DFT results

RPBE run on F2/TiN(100), clean surface, coverage 0.86 per nm², reacted: split into 2 × F (on Ti), 1 F-F bond opened finished: d_min(F_ads-Ti_surf) = 1.83 Å